Simulation summary

crystal  space group  system  experiment  method  result
Hf2Mo2C3N  Pmmm, orthorhombic  -  -  PET-OMat-S (machine-learned potential)  minimum optical phonon frequency ω_min at the Γ point (imaginary modes negative) 50.57 cm^-1
In3GaAs4  P3m1, trigonal  -  Ga0.25In0.75As (alloy, F-43m): thermal conductivity 0.08 W/(cm K), or 8 W/(m K) (polycrystal, 300 K)  GGA-PBEsol  minimum optical phonon frequency ω_min at the Γ point (imaginary modes negative) 35.12 cm^-1; mean phonon thermal conductivity κ_ph at a temperature of 300 K 13.46 W/(m·K); lattice thermal conductivity perpendicular to the c axis at 300 K 13.67 W/(m·K); κ_L along the c axis at 300 K 13.02 W/(m·K); isotopically pure lattice thermal conductivity κ_pure at 300 K, averaged over x, y and z 13.50 W/(m·K)
Zn4SnGeO8  F-43m, cubic  -  -  GGA-PBEsol  minimum optical phonon frequency ω_min at the Γ point (imaginary modes negative) 94.90 cm^-1; mean phonon thermal conductivity κ_ph at a temperature of 300 K 7.272 W/(m·K); isotopically pure lattice thermal conductivity κ_pure at 300 K, averaged over x, y and z 7.367 W/(m·K)
Lu3YO  Pm-3m, cubic  under 0.5 GPa  -  DFT-LDA  minimum optical phonon frequency ω_min at the Γ point (imaginary modes negative) 110.2 cm^-1
AgPdSn2  P4/mmm  -  -  GGA-PBEsol  minimum optical phonon frequency ω_min at the Γ point (imaginary modes negative) 33.39 cm^-1
RuGe2  C2/m  at 5 GPa  -  r2SCAN meta-GGA  minimum optical phonon frequency ω_min at the Γ point (imaginary modes negative) 130.0 cm^-1
gamma-Y2Si2O7  P21/c, monoclinic  -  Y2Si2O7 (phase not stated): refractive index 1.738 (at 589 nm, middle principal value)  GGA-PBEsol  minimum optical phonon frequency ω_min at the Γ point (imaginary modes negative) 65.41 cm^-1; mean high-frequency relative permittivity 3.321; n_avg (long-wavelength limit, mean over directions) 1.822
La3NiAg2  P4/mmm, tetragonal  same cell size and shape as Y3NiAg2  -  MACE-MPA-0 (machine-learned potential)  minimum optical phonon frequency ω_min at the Γ point (imaginary modes negative) 33.85 cm^-1
Pb2Sn2SSe3  Pmm2, orthorhombic  uniaxially strained by -0.75% along [010]  -  r2SCAN meta-GGA  minimum optical phonon frequency ω_min at the Γ point (imaginary modes negative) -106.3 cm^-1
PtCu2Al2  P3m1, trigonal  -  -  PET-MAD-S 1.6 (machine-learned potential)  minimum optical phonon frequency ω_min at the Γ point (imaginary modes negative) 102.4 cm^-1
Co2NiAl  P4/mmm, tetragonal  -3% strain along [110], no Poisson relaxation  -  GGA-PBEsol  minimum optical phonon frequency ω_min at the Γ point (imaginary modes negative) 198.4 cm^-1
ZrTaSi  I4/mmm, tetragonal  -  -  HSE06 hybrid DFT  minimum optical phonon frequency ω_min at the Γ point (imaginary modes negative) 139.6 cm^-1